Calculated properties

## Fe(110)/TiO₂(101) (rutile type) stack
r2SCAN+rVV10 results
interface distance d_int: 1.59 Å

## Pt(111)/zabuyelite-type Li₂CO₃(001) stack
r2SCAN+rVV10 results
interface distance d_int: 2.69 Å

## W(110)/ZrO₂(1̄11) (baddeleyite type) stack
r2SCAN+rVV10 results
interface distance d_int: 1.54 Å

## AgMg(110)/ZrO₂(110) (polar orthorhombic hafnia type) stack
r2SCAN+rVV10 results
interface distance d_int: 2.19 Å

## CuPd(110)/rutile-type MgF₂(101) stack
r2SCAN+rVV10 results
interface distance d_int: 2.26 Å

## Ni(111)/SnO2-terminated cubic perovskite-type BaSnO₃(001) stack
r2SCAN+rVV10 results
interface distance d_int: 2.04 Å

## Ni(001)/trigonal boria-type B₂O₃(011̄1) stack
r2SCAN+rVV10 results
interface distance d_int: 1.89 Å

## Ir(111)/fluorite-type CaF₂(111) stack
r2SCAN+rVV10 results
interface distance d_int: 2.32 Å

## Ag(001) on AlN(10−10) (wurtzite structure)
r2SCAN+rVV10 results
interface distance d_int: 2.24 Å

## Ni(111)/anti-rutile-type Ti₂N(110) stack
r2SCAN+rVV10 results
interface distance d_int: 1.48 Å

## Pb(001) on YF3(001) (β-YF3 structure)
r2SCAN+rVV10 results
interface distance d_int: 2.44 Å

## W(110)/Sn-terminated orthorhombic perovskite-type CaSnO₃(010) stack
r2SCAN+rVV10 results
remark: the interface didn't stay intact
interface distance d_int: 1.21 Å

## Au(111)/HfO₂(1̄11) (baddeleyite type) stack
r2SCAN+rVV10 results
interface distance d_int: 2.09 Å

## Ga(010)/rutile-type ZnF₂(100) stack
r2SCAN+rVV10 results
interface distance d_int: 1.57 Å

## Sb(0001)/HfO₂(001) (baddeleyite type) stack
r2SCAN+rVV10 results
interface distance d_int: 2.30 Å

## Bi(0001)/C(110) (diamond type) stack
r2SCAN+rVV10 results
interface distance d_int: 1.62 Å